{"compound": "HBO₂", "space_group": "Pc", "method": "DFT-r2SCAN", "mass per unit volume [g/cm^3]": 2.67, "cohesive energy per atom [eV atom⁻¹]": 5.50, "observed": "HBO2 (cubic, P-43n): density = 2.487 g/cm³ (single crystal)"}
{"compound": "Rb₃Nb(O₂)₄", "space_group": "I4̄2m", "method": "r2SCAN, of the electrons alone, at long wavelengths", "index of refraction (n)": 1.634, "birefringence magnitude": 0.001}
{"compound": "Li₃CoNi₃Al₇", "space_group": "R3m", "method": "DFT-r2SCAN", "formation energy per atom [eV atom⁻¹]": -0.48}
{"compound": "Pb2SiS4", "space_group": "Ibam", "method": "DFT-r2SCAN", "mass per unit volume [g/cm^3]": 4.61, "ΔE vs. competing phases [meV per atom]": 100, "cohesive energy per atom [eV atom⁻¹]": 3.81, "observed": "Pb2SiS4 (monoclinic, P21/c): density = 5.51 g/cm³ (calculated from X-ray cell)"}
{"compound": "CaYO(BO₃)", "space_group": "R32", "method": "DFT-r2SCAN", "average volume per atom [Å³/atom]": 12.4}
{"compound": "Tl2HgS2", "space_group": "Pbam", "method": "r2SCAN+rVV10", "average volume per atom [Å³/atom]": 27.4}
{"compound": "BaCuAu", "space_group": "P6₃/mmc", "method": "DFT-r2SCAN", "magnetic moment per atom [Bohr magnetons per atom]": 0.00}
{"compound": "Ag₂Mo₃O₉(SeO₃)", "space_group": "P2₁/c", "method": "HSE06, on the structure from r2SCAN", "optical dielectric constant ε∞ calculated with HSE06": 4.37}
{"compound": "ZrTiN2", "space_group": "R-3m", "method": "isotropic Eliashberg theory in r2SCAN", "superconducting transition temperature from isotropic Eliashberg theory [K]": 13.0}
{"compound": "RbLuF₄", "space_group": "Cmcm", "method": "DFT-r2SCAN", "total (electronic + ionic) dielectric constant": 6.6}
{"compound": "ZnCN₂", "space_group": "I4̄m2", "method": "DFT-r2SCAN", "total (electronic + ionic) dielectric constant": 6.7}
{"compound": "LiPt", "space_group": "P6̄m2", "method": "DFT-PBEsol", "phonon-limited resistivity along the most conductive direction at 300 K [uOhm cm]": 3.39, "ratio of the largest to the smallest principal resistivity": 3.40, "ρ(300 K) for 8 nm × 8 nm wire [uOhm cm]": 7.8}